TaMoAs₂I₂ [Cm, monoclinic] by PBE+D3(BJ) → mean atomic volume 22.4 Å³/atom
Pb₄Mg₄S₇Se [Cm, monoclinic], -0.5% isotropic strain within the (100) plane by CHGNet 0.3.0 (machine-learned potential) (remark: doubtful: it relaxed to a cell whose proportions differ from the given one's by over 8%) → mean atomic volume 27.8 Å³/atom